Computed values

Within r2SCAN+SOC, Y₃MnO (space group #127) is found to have an electronic density of states near the Fermi level (within about 0.2 eV) of 0.698 states/eV per atom, a maximum atom-resolved spin moment of 4.121 μ_B and a largest orbital moment magnitude on any atom of 0.007 μ_B.
MgTi3Ru4 (space group R-3m) (-1% biaxial strain in the (0001) plane) was studied in GGA-PBEsol, where its electronic density of states near the Fermi level (within about 0.2 eV) equals 0.674 states/eV per atom, its elastic strain energy equals 2.873 meV atom⁻¹ and its average in-plane normal stress (+ tensile, − compressive) equals -3.234 GPa.
Within HLE17, Pt5Ag (space group P4/mmm) is found to have an electronic density of states near the Fermi level (within about 0.2 eV) of 1.423 states/eV per atom.
TaSnS₂Se₂ (space group #164) was studied in r2SCAN+rVV10, where its electronic density of states near the Fermi level (within about 0.2 eV) equals 0.349 states/eV per atom.
Within r²SCAN, Sc2Mn2Ga2C (space group C2/m) (at 10 GPa) is found to have an electronic density of states near the Fermi level (within about 0.2 eV) of 0.440 states/eV per atom.
Within GGA-PBEsol, Nd₂FeCrO₆ (space group #123) is found to have an electronic density of states near the Fermi level (within about 0.2 eV) of 1.718 states/eV per atom, a DOS spin polarization near E_F of 78.40 % and a maximum atom-resolved spin moment of 3.042 μ_B.
Zr6PdSe2 (space group P-62m) (at 10 GPa) was studied in r²SCAN, where its electronic density of states near the Fermi level (within about 0.2 eV) equals 0.487 states/eV per atom.
Within LDA, Hf₃Zr₃PtSb₂ (space group #189) (+2% biaxial strain parallel to (0001)) is found to have an electronic density of states near the Fermi level (within about 0.2 eV) of 0.568 states/eV per atom.
Sc₄Ge₂N (space group #139) was studied in r²SCAN, where its electronic density of states near the Fermi level (within about 0.2 eV) equals 0.836 states/eV per atom.
Within HSEsol, NiAl2 (space group Fm-3m) (on the lattice of PdAl2) is found to have an electronic density of states near the Fermi level (within about 0.2 eV) of 0.364 states/eV per atom and a maximum atom-resolved spin moment of 0.000 μ_B.
Within r2SCAN+rVV10, TiW₂CrN₂ (space group #99) is found to have an electronic density of states near the Fermi level (within about 0.2 eV) of 0.328 states/eV per atom.
Nb₅W₄Co (space group #123) was studied in optB88-vdW (remark: not the ground state; doubtful), where its electronic density of states near the Fermi level (within about 0.2 eV) equals 0.802 states/eV per atom.